Computed values

Formula	Symmetry	System	Functional	Remark	Result
amorphous oxide of Ga and Zn in the atomic ratio 1:2	-	Ga atom (bonded to 4 O; 2.36 Å from the defect) at interstitial H (charge +1; as a hydroxyl; nearest metals Ga at 2.4 Å, Zn at 2.4 Å, Zn at 2.4 Å, Zn at 2.7 Å and Zn at 2.9 Å)	HSE06 on r2SCAN geometries	such values missed their lab check; a learned potential made the glass; includes a lasting rearrangement of the glass	nuclear quadrupole coupling constant C_Q of ⁷¹Ga 13.2 MHz
gaseous AlC8ClH19N in the saturated vapor over solid Al2(NEt2)2(tBu)2Cl2	-	hypothetical molecular crystal built by substitution in the Ga analogue's structure, P-1, 1 f.u. in the primitive cell	r2SCAN+rVV10//rev-vdW-DF2	the same calculation in rev-vdW-DF2 missed its lab check on differences between like compounds; melting and decomposition are ignored	mole fraction x at the 1 Torr vapor-pressure temperature 1e-05
α-cristobalite SiO2(101) with 4.9 single silanols per nm², after replacing 1.2 OH per nm² by F	-	1.63 nm² cell	rev-vdW-DF2//r2SCAN+rVV10	-	E_vac(modified) − E_vac(unmodified), each relative to the potential deep in the slab 0.14 eV
clean Si(001)-2×1, strained by +3.0% in its plane	-	reaction Al (adatom) + Si (top layer) → Al (top layer) + Si (adatom) (incorporation of an adatom), 2.51 nm² cell	r2SCAN+rVV10	a bare dimer is flat rather than buckled in some state; on this stretched face a flat dimer may be lower	mean bond length ⟨d(Al–host)⟩ for Al in the first surface layer 2.45 angstrom
InAs (F-43m) with Be on 6.25% of the In sites (1.1×10²¹ cm⁻³)	-	periodic array of neutral dopants, at the undoped r2SCAN+rVV10 lattice, no spin-orbit coupling	LAK on r2SCAN geometries	not checked against measurements	depth of the Fermi level below the VBM (pristine host, same hole density, compensating jellium) 0.271 eV
Ti38B25N37, amorphous phase	-	equal spin-up and spin-down densities imposed	RPBE on rescaled r2SCAN cells	not checked against measurements; a learned potential made the glass	material density 4.14 g/cc
polar Pca2₁ orthorhombic ZrO2	-	(001)-oriented film under +1% epitaxial (biaxial) strain, coherent polarization switching through the tetragonal phase	r²SCAN	the same calculation in r2SCAN+rVV10 missed its lab check; real films switch at far lower fields	intrinsic coercive field from the maximum slope of the switching path, forward 9.9 MV/cm; intrinsic switching field from the maximum slope of the energy path, backward 9.8 MV/cm
BN	F-43m	four-layer hexagonal inclusion on (111), for the pair of bounding faces	PBEsol on r2SCAN geometries	-	electron potential-energy step across the fault, towards the cation face 0.169 eV
monoclinic HfO2	-	B replacing Hf, charge 0, C1 symmetry, local vibrational mode: the highest of 3, mainly a stretch of O-B	r²SCAN	-	fraction of the mode's kinetic energy localized on the defect's B atom 0.74; fraction of the mode's kinetic energy on one O atom 1.36 Å from the defect B atom 0.18; fraction of the mode's kinetic energy on one O atom 1.38 Å from the defect B atom 0.05
MoSi2	-	[1-11] step on the (110) surface, C11b structure, unreconstructed, one layer high, from the vicinal (2 1 -1) surface with terraces 5.9 Å wide, lowest-energy edge termination in PBEsol at midway chemical potentials, whose least coordinated atom is Si with 5 neighbours, stoichiometric, for the Mo atom with 9 neighbours within 3.13 Å	GGA-PBEsol	-	outward relaxation perpendicular to the vicinal surface relative to the bulk-terminated position -0.03 angstrom; average bond length change relative to bulk -0.5 %; centroid of the occupied d-projected DOS with respect to EF -2.59 eV
clean Si0.5Ge0.5(100)-p(2×2) with buckled dimers and adsorbed NO	-	coverage 0.82 per nm², reacted: split into N (on Ge and Si) and O (on Ge and Si), 1 N-O bond opened	HSE06-D3//r2SCAN+rVV10	the same calculation in r2SCAN+rVV10 missed its lab check; one random arrangement of the alloy; other products may be lower	reactive adsorption energy relative to the gas-phase molecule (negative = exothermic) -4.03 eV
Al-segregated Mo(110)/TiN(001) coincidence interface	-	A = 0.84 nm² per solute, coincidence lattice of 12:10 surface meshes, azimuthal rotation 26.2°, TiN strained by -1.9% and -4.1%	GGA-PBEsol	the same calculation in r2SCAN missed its lab check; an idealized interface, with no sites tried inside the TiN; the fracture surfaces are metastable	Rice-Wang change in cleavage work per impurity atom (negative when embrittling), impurity left on the TiN side of the cleaved interface 1.88 eV